First-principles data

| Formula | Space group | Case | Theory | Calculated maximum gap around the Fermi energy [eV] | Calculated highest occupied to lowest unoccupied eigenvalue gap [eV] | lab value |
|---|---|---|---|---|---|---|
| zinc-blende BN | - | tin substitutional on boron (Sn_B), 1 in every 27 substituted | rSCAN | 4.708 | 0.000 | undoped BN (cubic, F-43m): band gap = 6.4 eV |
| KGaCr2O8 | No. 12 | - | HSE06 hybrid DFT | 3.737 | 3.737 | - |